## amorphous In-Ga-Zn oxide (In:Ga:Zn = 10:1:1), In atom (bonded to 6 O; 3.72 Å from the defect) at an O vacancy with one H 2.6 Å away (charge -1; as H on metal; the missing O was bonded to 3 In; the metals nearest to the vacant site are In at 1.9 Å, In at 2.2 Å, In at 2.3 Å, In at 2.9 Å and Zn at 3.2 Å)
LAK on r2SCAN geometries results
remark: such values missed their lab check, which had only other elements; a learned potential made the glass; it may ionize in a larger cell; metals trap two of the electrons, and in HSE06 such forms are almost never as stable as charge +1
¹¹⁵In NMR quadrupolar coupling parameter C_Q: 241 MHz

## breaking of the Si-N bond by F⁻(aq) in silicon nitride modeled as the cluster Si(OH)3-NHSiH3, 2 further explicit waters, etchant at 1 mol/L, associative path
DLPNO-CCSD(T)/CBS//B3LYP-D4 plus ωB97M-V/SMD solvation results
remark: this method missed its lab check; the change with temperature is unreliable; ωB97M-V's Si-N barriers are far below those from measured etch rates
common logarithm of the transition-state theory (TST) rate per bond per second in 1 molar etchant at 80 °C: 3.6

## alpha-aluminum oxide, Ca at the Al position adjacent to Zn at the Al position, in its lowest form at each charge
DFT-HSE06 results
remark: the pair may not be bound; the supercell may bias an open shell's anisotropy; its two charges lie on unlike sites or axes; not checked against measurements
defect level E(-1/-2) − Ev, hydrostatic strain with ΔV/V₀ = -1.5%: 1.991 eV
defect level E(-1/-2) − Ev, hydrostatic strain with ΔV/V₀ = +1.5%: 1.871 eV
ε(-1/-2) − E_VBM at -2% biaxial (001) strain: 1.971 eV
ε(-1/-2) − E_VBM at +2% biaxial (001) strain: 1.670 eV
defect level E(-1/-2) − Ev in the most stable orientation, uniaxially stressed along [100] to -1% strain: 1.954 eV
defect level E(-1/-2) − Ev in the most stable orientation, uniaxially stressed along [100] to +1% strain: 1.919 eV

## gallium(III) oxide (No. 167), corundum-type structure, in tension along [10-10], other stresses relaxed
RPBE results
remark: the same calculation in r2SCAN missed its lab check
ideal tensile strength (ITS, first local maximum in true stress): 11.3 GPa

## ZrSiO4 (I41/amd), vacancy of Zr, net spin 1 μB at charge -1 and 0 μB at charge -2
HISS results
remark: one charge is never the lowest (negative U); such barriers missed their lab check, and real ones can be far lower
classical barrier for electron capture at charge state -1 (configuration-coordinate diagram): 2.22 eV
Marcus activation energy for electron capture by the defect in charge state -1: 1.98 eV
Marcus hole-capture barrier, q = -2: 0.04 eV

## niobium metal (No. 229), interstitial chlorine atom at the 1/2⟨111⟩ edge dislocation, Burgers vector 1/2⟨111⟩, line along ⟨112⟩, glide plane (110), one defect per 8.0 Å of line
DFT-PBEsol results
shortest interatomic distance to Cl at the core: 2.36 Å
net charge of Cl at the dislocation core from Löwdin population analysis: 0.27 e
separation between the most favourable binding site and the centre of the dislocation core: 1.5 Å
excess Voronoi volume of the lowest-energy site, evaluated in the undecorated dislocation core: 4.8 %

## HfS2 (P-3m1) with 5.56% of the S sites occupied by As (1.7×10²¹ cm⁻³), bulk layered crystal, periodic array of neutral dopants, at the undoped r2SCAN+rVV10 lattice, no spin-orbit coupling
TASK on r2SCAN+rVV10 geometries results
remark: not checked against measurements; its carriers are neither clearly free nor bound; the valence band edge is ill-defined
computed mean energy of the minority-spin As p level in the gap above the valence band edge: 0.24 eV
computed lowest energy of the minority-spin As p-like state in the forbidden gap, measured from the valence-band maximum: -0.20 eV
computed highest energy of the minority-spin As p-like gap state above the top of the valence band: 0.87 eV
filling fraction of the minority-spin As p state in the bandgap: 68 %
share on As of the minority-spin As p level in the gap: 34 %

## reaction WO2Cl2* + Si* → WO2Cl* + SiCl* on Si-terminated tetragonal WSi2(112) precovered with 12.9 O per nm², 1.24 nm² cell
rev-vdW-DF2 results
remark: this method missed its lab check on clean surfaces' barriers; the barrier may be far too high, as the path may not begin at the reactant's lowest pose; the surface itself rearranges; the layer rearranges into a higher form than its reference, and a lower one may exist; may include a further rebuilding of the surface; only an estimate, as no saddle converged; it binds differently on the clean surface
transition-state energy relative to that on the clean surface, both referenced to the gas phase: 5.64 eV

## Ge (Fd-3m), ordered alloy with Be on 1 of 16 Ge sites, neutral Ge15Be cell of symmetry F-43m, in shear on (111) along [11-2], other stresses relaxed
DFT-r2SCAN results
true shear stress at a shear strain of 21%: 5.44 GPa
true shear stress at a shear strain of 24.5%: 5.90 GPa
true shear stress at a shear strain of 28%: 6.17 GPa
true shear stress at a shear strain of 31.5%: 6.29 GPa
true shear stress at a shear strain of 35%: 6.38 GPa
true shear stress at a shear strain of 38.5%: 6.33 GPa

## orthorhombic perovskite PZO (No. 55), Ru in an interstitial position
DFT-HSE06 results
closest ruthenium–oxygen distance, charge state -2: 2.12 Å
closest ruthenium–oxygen distance, charge state -4: 2.12 Å

## Ba-doped polar orthorhombic HfO2 (Pca2₁) with Ba on 6.25% of cation sites and charge-compensating vacancies on 3.12% of O sites, (111) film at 0% biaxial strain, one quasi-random Hf30Ba2O62 cell, single domain, axis 1 the long one and 3 along the polarization as counted from fluorite
DFT-PBEsol results
remark: not checked against measurements
elastic constant C11: 344 GPa
elastic constant C22: 324 GPa
elastic constant C33: 336 GPa
elastic constant C23: 108 GPa
elastic constant C13: 104 GPa
elastic constant C12: 126 GPa

## lanthanum-doped tetragonal Hf0.75Zr0.25O2 (space group P42/nmc) with La on 12.5% of its cation sites and compensating vacancies on 3.12% of its O sites, stress-free, one quasi-random Hf21Zr7La4O62 cell
DFT (LDA) results
remark: the same calculation in r2SCAN+rVV10 missed its lab check; the tetragonal cell is distorted, and is tetragonal only on average; nearer to cubic than to tetragonal
total energy difference with respect to the polar Pca2_1 polymorph: -34.0 meV per formula unit

## the reaction AlH(acac)* → AlH* + acac* on Al-terminated Ni2Al3(10-11), acac: acetylacetonate
optB88-vdW//rev-vdW-DF2 results
remark: this method puts whole depositions too far uphill
reaction energy with each species adsorbed separately: 0.21 eV

## ordered Hf0.5Zr0.5O2 (No. 7), Ta at the Hf position adjacent to Y at the Zr position, polar orthorhombic phase, Hf and Zr in alternate (001) planes, charge +1, spin 1/2, about C1 symmetry, nucleus: Ta with 7 O at 1.92 to 2.26 Å, part of the defect, 4.84 Å from the atom with the most spin
DFT-HSE06 results
remark: a lower, rearranged state exists
spin-up minus spin-down electron count in the atom's Voronoi cell: 0.000 electrons

## gallium(III) arsenide, S at the As position adjacent to Zn at the Ga position, charge 0, atom: Zn with 3 As at 2.43 Å and 1 S at 2.50 Å, part of the defect
PBEsol ΔSCF on r2SCAN geometries results
remark: such values missed their lab check, which had only other elements; one k-point can split like atoms by about 0.3 eV
Zn 2p XPS chemical shift vs. Zn on the Ga site (q = -1): 0.48 eV

## Ge(001) with an overlayer of GeO2, Ge atom (bonded to 1 H at 1.66 Å and 4 Ge at 2.43 to 2.78 Å; bonded to the added H; 6.8 Å into the Ge from the interface) at interstitial H (charge -1; 7.8 Å into the Ge from the interface) in a stack
HSE06 ΔSCF results
remark: atoms' shifts narrowly missed their lab check; one small model of the interface
defect-induced shift in the Ge 2p binding energy of the same atom: -0.50 eV

## BN (F-43m), Br on N's site
r2SCAN with HSE06 band edges results
remark: a charge may not be stable; the host's gap may be too narrow
charge-state transition level (-/0) referenced to the VBM: 5.75 eV
charge-state transition level (-/0) under the CBM: 0.04 eV

## near-interface V_N–Cl defect in the SiO2/GaN(1-100) stack, 0.5 Å into the GaN from interface 1
HISS results
remark: one site in one model; includes a wider rearrangement of the stack; its depth differs with its charge; the same calculation in HSE06 missed its lab check
energy of the +2/0 transition level relative to the valence-band edge of GaN: 2.82 eV

## amorphous In-Ga-Zn-O (In:Ga:Zn = 1:4:1), O atom (bonded to 3 Ga; 3.55 Å from the defect) at an O vacancy holding two H (charge 0; as two H on metals; the missing O was bonded to 3 Ga and 1 Zn; nearest metals Ga at 1.7 Å, Ga at 2.0 Å, Ga at 2.4 Å, Zn at 2.7 Å and Ga at 3.5 Å)
HSE06 on r2SCAN geometries results
remark: such values missed their lab check; a learned potential made the glass
¹⁷O C_Q: 5.89 MHz

## amorphous In2O3 (a-In2O3), O atom (bonded to 4 In; 3.11 Å from the defect) at an O vacancy with one H 2.8 Å away (charge -1; as H on metal; the missing O was bonded to 4 In; the metals nearest to the vacant site are In at 1.8 Å, In at 2.1 Å, In at 2.1 Å, In at 2.6 Å and In at 3.7 Å)
HSE06 on r2SCAN geometries results
remark: such values missed their lab check; a learned potential made the glass; it may ionize in a larger cell; metals trap two of the electrons, and in HSE06 such forms are almost never as stable as charge +1
¹⁷O C_Q: -2.48 MHz

## α-cristobalite SiO2(101) with a single-silanol density of 4.9 nm⁻², reaction O-AsCl2* + H2O → O-AsCl(OH)* + HCl (co-reactant's ligand exchange; following O-H* + AsCl3 → O-AsCl2* + HCl; the grafted As is bonded to one O of the surface), 1.63 nm² cell
HSE06-D3(BJ)//r2SCAN+rVV10 with a ωB97M-V cluster correction results
remark: r2SCAN+rVV10 missed its lab check on barriers; a higher saddle may lie on the way
transition-state energy above the adsorbed reactants: 1.03 eV
saddle-point energy relative to the reactant asymptote: 0.26 eV
reverse barrier height measured from the adsorbed product state: 0.39 eV
effective barrier with desorption included (largest climb from any state to a later one along the reaction path): 1.03 eV

## amorphous In-Ga-Zn-O (In:Ga:Zn = 5:1:3), O atom (bonded to 2 In and 1 Zn; to 3 In and 1 Zn without the defect; 3.88 Å from the defect) at interstitial H (charge +1; as a hydroxyl; nearest metals Zn at 2.4 Å, Ga at 2.4 Å, In at 2.4 Å, In at 2.5 Å and Zn at 2.6 Å)
DFT-r2SCAN results
remark: not checked against measurements; a learned potential made the glass; without the cell's charged background, about 0.2 eV higher per unit of positive charge; with the core hole its sign may differ
O 1s XPS binding energy shift (initial-state approximation) referenced to the mean of all O sites in the defect-free film: -0.30 eV
O 1s BE shift (initial state only, same atom, defective minus pristine): -0.20 eV

## isolated Sb adatom at the B-type step (triangular microfacet) on Au(111)
RPBE results
remark: the same calculation in r2SCAN+rVV10 missed its lab check on barriers
energy barrier for adatom hops across the upper terrace: 0.111 eV
migration barrier along the step bottom, by hopping: 0.332 eV
hopping barrier for interlayer transport down the step, measured from the upper-edge site: 0.640 eV
ΔEES for the hopping mechanism, ETS(descent) − ETS(terrace): 0.347 eV
activation energy for step descent via the exchange mechanism, starting at the upper edge: 0.237 eV
ES barrier for descent by exchange, E_saddle(step) − E_saddle(terrace): -0.056 eV

## gas-phase dissociative electron attachment e⁻ + TaF4(NHMe) → TaF3(NHMe) + F⁻
CCSD(T)//ωB97X-D3(BJ) results
remark: not checked against measurements
thermochemical onset at 0 K: 2.96 eV

## zirconium diboride (No. 191), diffusion of interstitial Fe
RPBE on r2SCAN geometries results
remark: not checked against measurements; may not be converged with the cell's size
formation energy of the highest transition state for Fe migration, referenced to bulk Fe: 8.31 eV

## the gas-phase dissociative ionization e⁻ + SiCl3(hmds) → SiCl2(hmds) + Cl⁺ + 2 e⁻, hmds: bis(trimethylsilyl)amido
PBE0-D3(BJ)//ωB97X-D3(BJ) results
remark: not checked against measurements
thermochemical onset at 0 K: 17.51 eV

## hydroxylated hexagonal La2O3(0001), with 10.0 OH per nm², C atom (in CH3Al; bonded to 3 H and Al) of the adsorbed product of the step O-H* + O-AlMe2* → (O)2AlMe* + CH4 (earlier: AlMe3 monomer binds at O-H and loses Me as CH4), coverage 0.83 per nm²
HSE06 ΔSCF on r2SCAN+rVV10 geometries results
remark: its lab check passed, but had no case like this; one of several forms of this termination; the surface is metastable, as it has a lower form; the product may have lower forms; a little less sure, as it converged slowly
EB(C 1s) (adsorbate-free surface E_vac = 0, calibrated to one experimental line): 287.32 eV

## zinc-blende CdTe (F-43m), As on Te's site
r2SCAN+rVV10 results
Q_Bader(As), q = -1: -0.75 e

## Ir(CH2CHCH) on Ir(100)
optB88-vdW//rev-vdW-DF2 results
remark: the same calculation in rev-vdW-DF2 missed its lab check
formation energy w.r.t. Ir(s) + CH4(g) + H2(g): 2.44 eV

## surface reaction MoO2Cl2* + H* ⟶ MoO2Cl* + HCl* over Si-terminated Mo3Si(110) with 14.8 nm⁻² of preadsorbed H, 1.35 nm² cell
harmonic transition-state theory on r2SCAN+rVV10//rev-vdW-DF2 results
remark: the same calculation in rev-vdW-DF2 missed its lab check on clean surfaces' barriers; the layer rearranges into a higher form than its reference, and a lower one may exist; an adsorbed state may be short-lived; may be too fast, as any rise to the separated fragments isn't counted
log10(kf/s⁻¹) at 200 °C, per site at unit coverages: 3.5
log10(kf/s⁻¹) at 300 °C, per site at unit coverages: 5.4
log10(kf/s⁻¹) at 400 °C, per site at unit coverages: 6.7

## PtAl (No. 198), unsupported (100) film with a thickness of 1.22 nm, made, 10 atomic layers, both faces Al/Pt-terminated and cut 0.92 Å above the next Al/Pt layer, with 4.2 H atoms/nm² adsorbed in an ordered layer on the top face
DFT-r2SCAN results
remark: this method missed its lab check on elements' work functions
average work function of the top and bottom surfaces: 4.71 eV

## bare TiO2 anatase (101) surface, N atom (in C2H6N; bonded to 2 C, and to Ti of the surface) of the adsorbed product of the step Ta(NMe2)5 → Ta(NMe2)4* + NMe2*, coverage 0.86 per nm²
r2SCAN ΔSCF on r2SCAN+rVV10 geometries results
remark: not checked against measurements; the product may have lower forms
N 1s core-level shift referenced to N with 2 C neighbours and one Ta neighbour in Ta(NMe2)5 vapour, averaged over 5 such atoms: 0.09 eV
initial-state N 1s binding energy shift vs. N bonded to 2 C and Ta in gas-phase Ta(NMe2)5, mean of 5 such atoms: 1.53 eV
final-state contribution to the N 1s core-level shift vs. N bonded to 2 C and Ta in gas-phase Ta(NMe2)5, averaged over 5 such atoms: -1.44 eV